DFT results

(100)-oriented Na$_{2}$CdSnTe$_{4}$ surface in I$\bar{4}$2m, 4.1 Å thick | LDA (remark: doubtful: it includes the strain energy of another functional's geometry) | E$_{surf}$ 0.31 J/m2
(001)-oriented rock-salt HfN surface in Fm$\bar{3}$m, 9.1 Å thick | r²SCAN (remark: doubtful: it includes the strain energy of another functional's geometry) | E$_{surf}$ 1.75 J/m2
(111)-oriented bcc Ta surface, 6.7 Å thick | MACE-MPA-0 (machine-learned potential) | E$_{surf}$ 2.69 J/m2 [expt.: Ta (bcc, Im-3m): mean surface energy = 2.9 J/m² (best value, extrapolated to 0 K)]
(0001)-oriented phenacite-type Ge$_{3}$N$_{4}$ surface, 7.7 Å thick | GGA-PBE (remark: doubtful: it includes the strain energy of another functional's geometry) | E$_{surf}$ 1.94 J/m2
(11$\bar{2}$0)-oriented rhombohedral BiAlO$_{3}$ surface in R3c, 10.8 Å thick | GGA-PBE | E$_{surf}$ 1.08 J/m2
(10$\bar{1}$0)-oriented W$_{2}$Mo surface in P$\bar{3}$m1, 15.4 Å thick | GGA-PBEsol | E$_{surf}$ 3.70 J/m2
(001)-oriented SrSi$_{2}$ surface in P4$_{1}$32, 4.9 Å thick | SevenNet-0 (machine-learned potential) | E$_{surf}$ 0.55 J/m2
(110)-oriented MnPd$_{2}$Li surface in Fm$\bar{3}$m, 6.4 Å thick | GGA-PBEsol | E$_{surf}$ 1.47 J/m2
(110)-oriented VTaC$_{2}$ surface in P4/mmm, 4.4 Å thick | GGA-PBE | E$_{surf}$ 1.56 J/m2
(11$\bar{2}$0)-oriented LiCuS surface in P6$_{3}$/mmc, 7.8 Å thick | r²SCAN | E$_{surf}$ 0.51 J/m2
(001)-oriented FeGa$_{3}$ surface in P4$_{2}$/mnm, 13.2 Å thick | GGA-PBEsol (remark: doubtful: it includes the strain energy of another functional's geometry) | E$_{surf}$ 1.99 J/m2
(010)-oriented TiNbO$_{4}$ surface in Cmmm, 13.5 Å thick | SevenNet-0 (machine-learned potential) | E$_{surf}$ 0.53 J/m2